Simulation summary

Be2Ge2SbP3 (C2, monoclinic) by HSE06 with spin-orbit coupling where it matters, at 300 K => electron density-of-states effective mass (HSE06) 0.50 m_0